Task: estimate the HSE06 hybrid DFT result for Pd3Sn4 (P-1).
Answer: density of states within about 0.4 eV of the Fermi level 0.319 states/eV per atom

Q: What does r2SCAN meta-GGA give for rhombohedral Cr$_2$NiO$_6$Ti (R3)?
A: The lattice constant a is 4.988 Å and the lattice constant c is 13.67 Å.

Q: What does DFT-LDA give for the (100) surface of CdZn4SSe4 (I-4m2) (4.0 Å film)?
A: The electron affinity is 3.60 eV.

Q: What does SevenNet-l3i5 (machine-learned potential) give for substitutional iodine on the tellurium site (6-fold site) in Bi2Te3-type In$_2$Te$_3$ (R$\bar{3}$m) (substitution level 1/21) (remark: doubtful: it includes the strain energy of another functional's geometry)?
A: The substitution energy is -0.92 eV.

Task: estimate the mBEEF result for substitutional rhodium on the platinum site (site 3 of 3) in a sheet of Pt$_3$S$_2$Se$_6$V (Rh doping level: 16.7%).
Answer: electron affinity 5.53 eV

Task: estimate the GGA-PBEsol result for substitutional platinum on the tin site in kesterite-type Cu$_2$Se$_4$SnZn (substitution level 1/5).
Answer: theoretical gap between filled and empty levels 0.000 eV

Q: What does r2SCAN meta-GGA give for orthorhombic BiHf$_{18}$Si$_{11}$ (Amm2)?
A: The lattice constant a is 11.07 Å, the lattice constant b is 9.970 Å and the lattice constant c is 9.999 Å.

Q: What does HSE06 hybrid DFT give for the (110) surface plane of tetragonal Pt$_3$Rh$_2$ (I4/mmm) (3.9 Å thick film) (remark: doubtful)?
A: The density of states within about 0.2 eV of the Fermi level is 0.866 states/eV per atom.

Task: estimate the PBEsol+DMFT result for substitutional palladium on the platinum site in tetragonal In$_5$PtZr (P4/mmm) (substitution level 1/4).
Answer: largest lasting moment of a d shell in the paramagnet 0.010 μB and largest instantaneous moment of a d shell 0.695 μB

Task: estimate the r2SCAN meta-GGA result for a neutral vacant hafnium site (14-fold site) in tetragonal Hf$_5$Zn$_3$ (P4/mmm) (32-atom simulation cell) (remark: doubtful: the result may have an error that comes from the set-up or the analysis).
Answer: mean outward shift of the defect site's first shell of neighbours -0.156 Å

Q: What does HSE06 hybrid DFT give for substitutional bismuth on the manganese site in orthorhombic Li$_2$MnO$_4$Si (Pmn2$_1$) (substitution level 1/4)?
A: The theoretical widest gap near the Fermi level is 2.242 eV, the theoretical gap between filled and empty levels is 1.835 eV, the net spin moment of the cell is 16 μB and the largest spin moment on one atom is 4.549 μB.

Q: What does GAM give for the (110) surface of K2GeF6 (Fm-3m) (11.6 Å film) (remark: doubtful: it includes the strain energy of another functional's geometry)?
A: The surface energy is 0.17 J/m².